Formula & Symmetry & Case & Method & Result \\
\hline
FePt$_{2}$Zn & P4/mmm, #123 & +1.2% biaxial strain parallel to (001) & PBEsol+DMFT & largest lasting moment of a d shell in the paramagnet 2.753 μB; largest instantaneous moment of a d shell 2.922 μB \\
PdS$_{2}$ & Pnnm, #58 & - & PBEsol+DMFT & largest lasting moment of a d shell in the paramagnet 0.112 μB; largest instantaneous moment of a d shell 0.908 μB; mass enhancement of the quasiparticles 1.148 \\
SrPdAuAsSb & P4/nmm, #129 & - & PBEsol+DMFT & largest lasting moment of a d shell in the paramagnet 0.010 μB; largest instantaneous moment of a d shell 0.653 μB; mass enhancement of the quasiparticles 1.010 \\
Pd$_{5}$AuSb & P4/mmm, #123 & - & PBEsol+DMFT & largest lasting moment of a d shell in the paramagnet 0.026 μB; largest instantaneous moment of a d shell 0.670 μB; mass enhancement of the quasiparticles 1.040 \\